Simulation summary

DFT (LDA) gives Ti5W in C2/m a formation energy of 0.04 eV/atom.
r2SCAN+rVV10 gives Te2S3 in P1 a volume of 29.8 Å³/atom.
DFT-r2SCAN predicts that Sr3Sc2P4 in Pnma has a calculated least direct gap of 1.68 eV.
r2SCAN+DMFT at 600 K, paramagnetic gives La2NiN2 in I4/mmm (double counting: following, bands: r2scan, kelvin: 600) a paramagnet's gap by DMFT of 0.0 eV, a mass enhancement by DMFT of 1.10, an electronic heat capacity coefficient γ by DMFT, per formula unit of 0.9 mJ/(mol K²), a paramagnet's largest lasting local moment along one axis by DMFT of 0.00 μB and a largest instantaneous local moment along one axis by DMFT of 0.85 μB.